Computed values

crystal & symmetry & case & theory & result \\
\hline
SSe₃TiW & C2/m, no. 12 & at a pressure of 0.5 GPa & r²SCAN+D3(BJ) & density of states within about 0.4 eV of the Fermi level 0.499 states/eV per atom \\
B₆CrTa₄Zr & P2/m, no. 10 & - & PBEsol & density of states within about 0.4 eV of the Fermi level 0.289 states/eV per atom; shear modulus (Hill average) 153.2 GPa; Young's modulus (Hill average) 380.1 GPa; Poisson's ratio (Hill average) 0.240; longitudinal speed of sound in a polycrystal 6.375 km/s; transverse speed of sound in a polycrystal 3.727 km/s \\